Computed values

- SrLa3LiMg [I4/mmm]: mBEEF (remark: doubtful: it includes the strain energy of another functional's geometry) excess enthalpy over a mechanical mixture of P4/mmm SrLa3Mg2 and P4/mmm SrLa3Li2 4.708 meV/atom